* V₅MnFe₆ (Cmmm): DFT (r2SCAN) net magnetic moment μ 0.69 μB per atom
* Sc₅CoPt₂In₂ (P4/mbm): DFT (r2SCAN) plasma frequency 2.38 eV, square root of the mean-square Fermi velocity 2.68 ×10⁵ m/s, bulk resistivity × electron mean free path 26.4 ×10⁻¹⁶ Ω m², min. plasma freq. 2.20 eV, largest principal value of ωp 2.70 eV, best-axis ρλ 25.2 ×10⁻¹⁶ Ω m²
* Y₃NiZn₂ (Pnma): DFT (r2SCAN) Y 4d orbital occupancy per atom 2.4, band center ε_4d − EF of occupied Y states -1.62 eV, Ni 3d orbital occupancy per atom 8.9, band center ε_3d − EF of occupied Ni states -1.95 eV, Zn 3d orbital occupancy per atom 9.9, band center ε_3d − EF of occupied Zn states -7.22 eV
* CaYMn₂O₆ (Pmn2₁): r²SCAN+U density of states at the Fermi level 0.14 per eV per atom
* Sc₈GeSe₄S₃ (R3̄m): DFT (r2SCAN) real part of the relative permittivity at 633 nm 0.54, imaginary permittivity ε″ at 633 nm 6.0
* URu₃B₂ (P6/mmm): DFT (r2SCAN) Fermi-level density of states g(EF) in the presence of SOC 0.43 per eV per atom
* AgS₂ (C2/m): r²SCAN+rVV10 average volume per atom 20.9 Å^3/atom
* Y₃Ag₃Ge₂Si (P6̄2m): DFT (r2SCAN) C_abs/V of a small sphere in water (400–700 nm) 11 μm²/μm³, C_abs/V of a small sphere in water (700–1350 nm) 3.9 μm²/μm³
* SrZn₂ (Imma): DFT (r2SCAN) plasma frequency 3.67 eV, square root of the mean-square Fermi velocity 4.76 ×10⁵ m/s, bulk resistivity × electron mean free path 20.3 ×10⁻¹⁶ Ω m², min. plasma freq. 3.40 eV, largest principal value of ωp 3.92 eV, best-axis ρλ 20.1 ×10⁻¹⁶ Ω m²
* Ca₂TiPt₃Si₄ (P4̄m2): DFT (r2SCAN) Bader volume averaged over Ca sites 13.0 Å^3, Bader volume averaged over Ti sites 11.1 Å^3, Bader volume averaged over Pt sites 26.4 Å^3, Bader volume averaged over Si sites 15.3 Å^3
* Mg₄NiCu₂ (R3̄m): DFT (r2SCAN) spectral extent of optical hyperbolicity 0.00 eV, average interband contribution to Im(ε) in the 800–2500 nm range 38
* Ti₆PtSb₂ (P6̄2m): DFT (r2SCAN) interband part of Im ε(ω) at a photon energy of 3 eV 19, interband part of Im ε(ω) at a photon energy of 5 eV 9.6